Simulation summary

Co8CuNiPd (Cm) by HSE06 (remark: doubtful: it relaxed to a cell whose proportions differ from the given one's by over 8%) → volume per atom 12.3 Å³/atom
famatinite-type AsCu3Se4, Ir substitutional on Cu (site 2 of 2), substitution level 1/12 by PBEsol → substitutional energy 1.14 eV
S4Se2Sn3, 2D slab by r2SCAN → computed max. energy gap near EF 1.364 eV, computed ε(lowest unoccupied) − ε(highest occupied) 1.364 eV
BaMgSnAs2 (Cmc21) by WC → mean density of states in a window of roughly ±0.2 eV centred on EF 0.094 states/eV per atom
O8PbSrZr3 (Cm) by LC-ωPBE → transverse acoustic velocity vT in polycrystalline form 2.783 km/s, Debye temperature (elastic) 371.1 K
Al4Pt2Ru (R-3m) by r2SCAN+rVV10 → mean density of states in a window of roughly ±0.4 eV centred on EF 0.276 states/eV per atom
Hf3N6TiZr2 (P-3m1), C substitutional on N (site 2 of 3), substitution level 1/24 by HSE06 (remark: doubtful: it includes the strain energy of another functional's geometry) → substitutional energy 1.25 eV
CaPb3Cu4As4F4 (I4mm) by r2SCAN → volume per atom 17.8 Å³/atom
perovskite gadolinium chromite(100), 11.0 Å thin film by rMS-RPBEl (remark: not the ground state) → maximum local spin moment 6.836 Bohr magnetons
FeCo4Ge, (100) film, about 15 Å thick (on the ordered crystal's own axes), with Pt for the outermost Co by SOGGA → mean density of states in a window of roughly ±0.2 eV centred on EF 1.008 states/eV per atom, DOS spin polarization near EF -48.74 %, maximum local spin moment 2.598 Bohr magnetons
AlCaIr2Nb(100) (I-4m2), 8.3 Å thin film by r2SCAN+rVV10 (remark: doubtful: it includes the strain energy of another functional's geometry) → surface formation energy 1.87 J m⁻²
GaMgPdRh (F-43m), neutral Pd vacancy, 32-atom host supercell, chemical potentials taken from the elemental phases by HSE06 (remark: doubtful: it includes the strain energy of another functional's geometry) → defect formation energy 1.74 eV
Pb3SSeTe (P21/m) by optB88-vdW → computed max. energy gap near EF 0.807 eV, computed ε(lowest unoccupied) − ε(highest occupied) 0.807 eV
Ca2Bi2O7 (Imma), Zr substituting for Bi (site 1 of 2), 1 in 8 by MACE-MPA-0 (machine-learned potential) → substitutional energy -6.10 eV
Mn3Si2 (R-3m) by PBEsol → ΔHf -0.30 eV per atom
AlGaNSb(010) (Cc), 7.5 Å thin film by PBEsol → computed band-gap energy 0.54 eV
barite (barium sulfate), (001) slab, 7.1 Å thin film by HSE06 → computed min. direct gap 6.776 eV
Rh2TaZn(100) (I4/mmm), 10.2 Å thin film by HSE06 → computed band-gap energy 0.00 eV
AgBaPdZn(11-20) (R3m), 11.2 Å thin film by HSE06 → mean density of states in a window of roughly ±0.2 eV centred on EF 0.398 states/eV per atom
Bi2HgSn(110) (Fm-3m), 8.1 Å thin film by HSE06 → vacuum work function 4.00 eV
Pt2Si4TiW (P4/mmm), vanadium substitutional on Ti, substitution level 1/4 by r2SCAN+D3(BJ) → substitutional energy 0.81 eV
Cu2InAlO4 (P2/m), N substituting for O (next to 1 Al, 1 Cu and 2 In), 1 in 16 by PBEsol → computed max. energy gap near EF 1.292 eV, computed ε(lowest unoccupied) − ε(highest occupied) 0.000 eV
Al3PdSc3Si2 (P31m), As substitutional on Si, substitution level 1/6 by PBEsol (remark: doubtful: the average over energy may be far from the value at the Fermi level itself, and can even change the other way) → mean density of states in a window of roughly ±0.4 eV centred on EF 0.461 states/eV per atom
Al2Hf3O12Sr3 (R3) by HSE06 → computed max. energy gap near EF 5.815 eV, computed ε(lowest unoccupied) − ε(highest occupied) 5.815 eV
S3SeZn4 (Cm), neutral S vacancy (site 1 of 6), 32-atom host supercell, chemical potentials taken from the elemental phases by HSE06 → defect formation energy 3.95 eV
GeSi (P-4m2), C substitutional on Ge (next to 2 Ge and 2 Si), substitution level 1/32 by LDA (remark: doubtful: it includes the strain energy of another functional's geometry) → substitutional energy 1.70 eV
Lu2O5Ti (C2/c), neutral Lu vacancy, 32-atom host supercell, chemical potentials taken from the elemental phases by HSE06 (remark: doubtful: it includes the strain energy of another functional's geometry) → defect formation energy 13.38 eV
Ta2WB6 (R-3m) by RPA@r2SCAN → ΔHf -0.46 eV per atom
Te8TiWZr2 (C2/m) by HSE06 → mean density of states in a window of roughly ±0.4 eV centred on EF 0.452 states/eV per atom
SrMnRhGe2, (100) film, about 8 Å thick, with Cu for the outermost Mn by PBEsol → vacuum work function 3.66 eV
O4RuTi(001) (P21/c), 4.9 Å thin film by PBEsol+DMFT → maximum long-time d-shell magnetic moment in the paramagnetic phase 0.890 Bohr magnetons, largest equal-time local magnetic moment of any d shell 1.748 Bohr magnetons, mass enhancement factor 1.853
Ca4CuIr(001) (C2/c), 8.0 Å thin film by vdW-DF3-opt1 → vacuum work function 2.81 eV